FePtSi4(11-20) (space group R-3m), 5.7 Å film | LDA (remark: doubtful) | average DOS within approximately ±0.2 eV of the Fermi level 0.450 states/eV per atom
Ta (space group Im-3m), (001) surface, 8.3 Å film | SevenNet-0 (machine-learned potential) | E_surf 2.67 J/m2; vs observed: Ta (Im-3m): mean surface energy = 2.5 J/m² (solid at melting point)
Sb2SSeTe (space group R3m), two-dimensional structure, 2 layers | HSE06 | calculated band gap 0.49 eV
Sn2TeSSe2 (space group P2/m), two-dimensional structure, 1 layer | PBE+D3(BJ) | mean nearest-neighbour (NN) spacing 2.705 angstrom | thickness between the outermost atoms 3.543 angstrom | lattice constant a 3.789 angstrom | lattice parameter b 6.696 angstrom
Cu3Zn3P4 (space group P-43m), S_P, 25% S | PBE | average DOS within approximately ±0.4 eV of the Fermi level 0.364 states/eV per atom
Sn2PbSi (space group P2_1/m), As_Pb, 1 in 8 | r2SCAN | lattice constant a 7.816 angstrom | lattice parameter b 4.462 angstrom | lattice parameter c 7.818 angstrom | mean dopant-site bond length (CN = 4) 2.687 angstrom | volumetric strain based on volume per atom -1.195 %
AlIn4GaN6 (space group Cm) | PET-MAD-S 1.6 (machine-learned potential) | ΔE_f -0.46 eV per atom
ordered Cd0.5Zn0.5S(11-20) (space group P3m1), 7.9 Å film | MACE-MPA-0 (machine-learned potential) | E_surf 0.28 J/m2
NaLiTaNbO6 (space group R3) | PBE | density ρ 5.649 g cm⁻³ | mean nearest-neighbour (NN) spacing 1.977 angstrom | lattice constant a 5.403 angstrom | lattice parameter c 13.95 angstrom | mean nearest-neighbour (NN) distance of lithium for a coordination number of 6 2.237 angstrom | mean nearest-neighbour (NN) distance of sodium for a coordination number of 6 2.441 angstrom
Hg2SSe (space group Cm), (010) surface, 6.4 Å film | PBEsol | ionization energy 5.66 eV
TiIrSi2(100) (space group Pmn2_1), 3.9 Å film | PBE | E_surf 1.45 J/m2
Cu2InAlO4 (space group P-3m1) | PBEsol | calculated band gap 0.68 eV